Calculated properties

Task: estimate the r²SCAN+U+rVV10 shifted to the HSE06 gap result for MgV6O5F19 (space group P1).
Answer: static index of refraction (electronic only) 1.85, ε∞ 3.41, optical constant n at 589 nm 1.91, long-wavelength Δn 0.149, birefringence at 589 nm 0.190 and reciprocal dispersive power 18

Q: What does r²SCAN+rVV10 give for Ba2IrN (space group P4/mmm)?
A: The unscreened free-electron (Drude) plasma energy is 3.71 eV, the minimum principal-axis bare plasma energy ħω_p,min is 2.49 eV, the lowest bulk plasmon energy is 6.22 eV, the opaque-surface solar absorptance α_sol is 56 %, the luminous transmittance of a 10 nm thick film is 39 % and the width of the hyperbolic frequency range is 0.00 eV.

Q: What does r²SCAN+rVV10 give for BiSF (space group Pnma)?
A: The shear modulus G is 36.6 GPa, the tensile modulus is 88.5 GPa, the Poisson's coefficient ν is 0.21, the ρ is 7.71 g/cm3, the K is 44.6 GPa and the universal anisotropy factor AU is 1.1.

Task: estimate the r2SCAN meta-GGA result for Ca5Ag4Zn (space group P4/mmm).
Answer: bulk modulus 40 GPa

Q: What does r²SCAN+rVV10 give for Ba5Cu2S6 (space group Pbam)?
A: The Cu–S nearest-neighbor distance is 2.25 Å and the Ba–S nearest-neighbor distance is 3.07 Å.

Q: What does r²SCAN+rVV10 give for AgHIBr (space group R3m)?
A: The hull distance is 86 meV atom⁻¹, the energy of cohesion is 2.29 eV per atom, the ρ is 4.39 g/cm3 and the spin-orbit-corrected formation energy per atom is -0.172 eV per atom.

Task: estimate the r2SCAN meta-GGA result for WFe5 (space group P4/mmm).
Answer: average QTAIM atomic volume of W 15.2 Å³ and average QTAIM atomic volume of Fe 11.7 Å³

Q: What does r2SCAN meta-GGA give for CaHfNi2Al4 (space group Amm2)?
A: The electric field gradient (EFG) Vzz at calcium nuclei is -2.39 ×10²¹ V/m², the (Vxx − Vyy)/Vzz at the Ca site is 0.84, the Ca NQCC (absolute value) is 2.36 MHz, the highest-frequency Ca NQR line is 0.467 MHz, the electric field gradient (EFG) Vzz at hafnium nuclei is -23.1 ×10²¹ V/m² and the (Vxx − Vyy)/Vzz at the Hf site is 0.61.